[r2SCAN] β-silicon nitride, Ag(i), charge +1, atom: N with 3 Si at 1.76 to 1.77 Å and 1 Ag at 2.39 Å, 2.4 Å from the defect: net Bader charge on N in the ground state = -2.26 e, N Bader charge variation ΔQ with respect to the perfect lattice = 0.05 e
[r2SCAN on r2SCAN+rVV10 geometries] (101)-oriented α-cristobalite SiO2 with surface concentrations of 2.4 × 10¹⁴ OSi(CH3)3/cm² and 2.4 × 10¹⁴ OH/cm², N atom (in C2H6N; bonded to 2 C, and to Si of the surface) of reacted Sn(NMe2)4 (split into C4H12N2Sn (with no bond to the surface), C2H6N (on Si) and C3H9N (with CH3 from the slab, with no bond to the surface)), coverage 0.61 per nm² (remark: one of several forms of this termination; other products may be lower): N Bader charge (ground state) = -1.52 e, N Bader charge (core-hole state, incl. hole charge) = -1.33 e, change in adsorbate Bader electron population from the ground state to the core-hole state (overestimates electron transfer) = 0.21